Simulation summary

At the HSE06 hybrid DFT level, Be_C-Al_C in diamond (carbon) (charge +1, spin 1, about C3v symmetry, nucleus: C with 4 C at 1.53 to 1.54 Å, 2.42 Å from the atom with the most spin, mean of 6 alike) shows a principal ¹³C hyperfine value (smallest in size) of 4.72 MHz, a principal ¹³C hyperfine value (middle in size) of 4.93 MHz, a principal ¹³C hyperfine value (largest in size) of 12.1 MHz and a core-polarization part of the isotropic ¹³C hyperfine coupling of -2.48 MHz.

According to HSE06 hybrid DFT, V_C-P_Si in 3C-carborundum in F-43m, #216 (3C polytype, charge 0, spin 1/2, about Cs symmetry, nucleus: C with 4 Si at 1.88 to 1.91 Å, 4.79 Å from the atom with the most spin, mean of 2 alike) has a principal ¹³C hyperfine value (smallest in size) of 34.2 MHz, a principal ¹³C hyperfine value (middle in size) of 34.3 MHz, a principal ¹³C hyperfine value (largest in size) of 44.6 MHz and a core-polarization part of the isotropic ¹³C hyperfine coupling of -2.93 MHz.